Within GGA-PBE, a (100) slab of K3PtO2 (potassium platinum oxide) in P42/mnm (6.3 Å thin film) is found to have a D(E) averaged from about 0.2 eV below to about 0.2 eV above EF of 1.487 states/eV per atom.

Within GGA-PBE, a PtPdGeSi(100) slab in Pmn21 (5.4 Å thin film) is found to have a D(E) averaged from about 0.2 eV below to about 0.2 eV above EF of 0.451 states/eV per atom.

Within PBE+D3, the (110) surface of beta-brass (CuZn) in Pm-3m (6.2 Å film) is found to have a D(E) averaged from about 0.2 eV below to about 0.2 eV above EF of 0.376 states/eV per atom.

The (11-20) surface of CoCu in P-6m2 (4.9 Å film) was studied in PW91, where its D(E) averaged from about 0.2 eV below to about 0.2 eV above EF equals 1.099 states/eV per atom and its largest on-site spin moment equals 1.934 μ_B.

A sheet of Zr2S2SeTe in Pm (2 layers) was studied in PBE+D3(BJ) (remark: doubtful), where its D(E) averaged from about 0.2 eV below to about 0.2 eV above EF equals 0.129 states/eV per atom.

Within DFT-LDA, WTaS2Te2 in Cm is found to have a D(E) averaged from about 0.2 eV below to about 0.2 eV above EF of 0.667 states/eV per atom.

Within GGA-PBEsol, a (100) slab of Co2NiSi6 (cobalt nickel silicide) in I4/mmm (5.6 Å thin film) is found to have a D(E) averaged from about 0.2 eV below to about 0.2 eV above EF of 0.504 states/eV per atom.

Within GGA-PBE, the (11-20) surface of TiAs in P63/mmc (7.3 Å film) is found to have a D(E) averaged from about 0.2 eV below to about 0.2 eV above EF of 0.841 states/eV per atom.